According to r2SCAN+U, the (110) surface of Cu6LuO22Ta7 [C2] has a surface energy of 1.30 J/m2.